{"formula": "HfO2", "sg": "Pca21", "case": "Y on Hf's site next to interstitial H, charge -1, spin 1/2, about C1 symmetry, nucleus: Hf with 7 O at 2.01 to 2.27 Å and 1 H at 2.18 Å, 2.18 Å from the atom with the most spin", "xc": "r²SCAN on HSE06 geometries", "remark": "this charge is never the stable one; the electron may be partly the host's own; the isotropic part lacks core polarization", "¹⁷⁷Hf Fermi contact hyperfine interaction [MHz]": 19.1, "¹⁷⁷Hf anisotropic hyperfine parameter b (A∥ = a + 2b) [MHz]": 7.68}